monoclinic HfO2 (P21/c), Sr on Hf's site next to W on Hf's site, charge -2, spin 1, about C1 symmetry, nucleus: W with 7 O at 1.95 to 2.24 Å, part of the defect and with the most spin by DD-PBE0 on HSE06 geometries (remark: transition-metal guests' couplings missed their lab check; the orbital term is left out, and may be large; the isotropic part lacks core polarization) => axial ¹⁸³W hyperfine coupling b (A∥ = a + 2b) 10.1 MHz
ordered Hf0.5Zr0.5O2 (Pc), O vacancy adjacent to a W atom occupying a Hf lattice site, polar orthorhombic phase, Hf and Zr in alternate (001) planes, charge +3, spin 1/2, on the O site with 2 Hf and 2 Zr at a mean 2.19 Å, about C1 symmetry, nucleus: W with 6 O at 1.81 to 2.13 Å, part of the defect and with the most spin by DD-PBE0 on HSE06 geometries (remark: transition-metal guests' couplings missed their lab check; the orbital term is left out, and may be large; the isotropic part lacks core polarization) => axial ¹⁸³W hyperfine coupling b (A∥ = a + 2b) -35.1 MHz